First-principles data

compound  symmetry  method  result
Sc<sub>3</sub>NbPd<sub>12</sub>  P4/mmm  DFT (r2SCAN)  average QTAIM charge of Sc 1.66 e; average QTAIM charge of Nb 1.52 e; average QTAIM charge of Pd -0.54 e
La<sub>5</sub>Ni<sub>2</sub>Cu  I4/mcm  DFT (r2SCAN)  average QTAIM charge of La 0.87 e; average QTAIM charge of Ni -1.42 e; average QTAIM charge of Cu -1.53 e